Calculated properties

r²SCAN run on intermetallic Ti4Fe (No. 87), biaxially strained by +1.6% in the (001) plane finished: lattice parameter a = 7.263 Å, c lattice constant = 2.969 Å, calculated density = 5.245 g/cm3, average nearest-neighbor distance = 2.560 Å, shortest center-to-vertex distance in the Ti coordination polyhedron = 2.560 Å, distance from Ti to its farthest first-shell neighbor = 2.969 Å